We ran DFT-LDA on VCo3 (I4/mmm) (remark: doubtful: it includes the strain energy of another functional's geometry) and found that its formation energy is -0.2 eV per atom.

When YScO3 (Pnma) is calculated with DFT (PBE) (remark: doubtful: it includes the strain energy of another functional's geometry), the formation energy is -3.5 eV per atom.

When GaAlAsSb (R3m) is calculated with DFT (PBE) (remark: doubtful: it includes the strain energy of another functional's geometry), the formation energy is -0.3 eV per atom.

When LiAu3 (Pm-3m) is calculated with MS2 (remark: doubtful: it includes the strain energy of another functional's geometry), the formation energy is -0.3 eV per atom.

We ran PW91 on Rb4PbCl6 (R-3c) (remark: doubtful: it includes the strain energy of another functional's geometry) and found that its formation energy is -1.8 eV per atom.

We ran MACE-MPA-0 (machine-learned potential) on BiTaSe4 (Cm) (remark: doubtful: it includes the strain energy of another functional's geometry) and found that its formation energy is -0.4 eV per atom.

When YSc2N3 (C2/c) is calculated with r2SCAN meta-GGA, the formation energy is -2.1 eV per atom.

When Ti2SiGe (Pmma) is calculated with rev-vdW-DF2 (remark: doubtful: it includes the strain energy of another functional's geometry), the formation energy is -0.4 eV per atom.

When ZrVTe8 (P422) is calculated with DFT (PBEsol), the formation energy is -0.4 eV per atom.

When PtCdPb (P4/nmm) is calculated with PW91 (remark: doubtful: it includes the strain energy of another functional's geometry), the formation energy is -0.2 eV per atom.

When YSc2AlN4 (Pmm2) is calculated with r2SCAN meta-GGA, the formation energy is -1.8 eV per atom.

When SnGe2Te3 (Cm) is calculated with DFT (PBE) (remark: doubtful: it includes the strain energy of another functional's geometry), the formation energy is -0.1 eV per atom.

When a 2D slab of GeTe (Ibam) (1 layer) is calculated with rev-vdW-DF2, the formation energy is 0.1 eV per atom.

When YNiSi3 (Cmmm) is calculated with DFT (PBEsol), the formation energy is -0.8 eV per atom.

We ran DFT-LDA on WGeSi (I4mm) and found that its formation energy is -0.2 eV per atom.

We ran DFT (PBEsol) on WP (P6_3mc) and found that its formation energy is 0.1 eV per atom.

We ran DFT (PBEsol) on In2Ga3Al3N8 (Pm) and found that its formation energy is -0.7 eV per atom.

When MgZnO2 (Cmmm) is calculated with r2SCAN meta-GGA (remark: doubtful: it includes the strain energy of another functional's geometry), the formation energy is -2.2 eV per atom.

When Na6AuAgO4 (Cmmm) is calculated with MACE-MPA-0 (machine-learned potential), the formation energy is -1.2 eV per atom.

We ran MACE-MPA-0 (machine-learned potential) on Ba2HgBi2 (Ibam) and found that its formation energy is -0.7 eV per atom.

We ran revTPSS on Ag5CuSn2 (Pm) (remark: doubtful: it includes the strain energy of another functional's geometry) and found that its formation energy is 0.0 eV per atom.

When Sc4AlCu3 (Im-3m) is calculated with r2SCAN meta-GGA, the formation energy is -0.3 eV per atom.

We ran DFT (PBEsol) on CuNiAl (I4mm) (remark: doubtful: it includes the strain energy of another functional's geometry) and found that its formation energy is -0.4 eV per atom.

When Na2TaNbO6 (R3) is calculated with WC (remark: doubtful: it includes the strain energy of another functional's geometry), the formation energy is -2.7 eV per atom.

When Ta2W4C5N (Cm) is calculated with rev-vdW-DF2, the formation energy is -0.4 eV per atom.

When Nb2AsP (Imm2) is calculated with r2SCAN meta-GGA, the formation energy is -0.9 eV per atom.

We ran SevenNet-0 (machine-learned potential) on Mg2SnGeN4 (Pc) and found that its formation energy is -0.5 eV per atom.

When Ge5SiP6 (Cm) is calculated with MACE-MPA-0+D3(BJ) (machine-learned potential), the formation energy is 0.0 eV per atom.

When In4Se3S (Pm-3m) is calculated with r2SCAN+rVV10, the formation energy is -0.6 eV per atom.

When Lu2Si2O7 (C2/m) is calculated with MACE-MPA-0+D3(BJ) (machine-learned potential), the formation energy is -3.5 eV per atom.

When a sheet of InGaSe2 (Pm) (1 layer) is calculated with DFT-LDA (remark: doubtful: it includes the strain energy of another functional's geometry), the formation energy is -0.5 eV per atom.

We ran DFT (PBE) on V2Mo8Ge3Si3 (C2) and found that its formation energy is -0.3 eV per atom.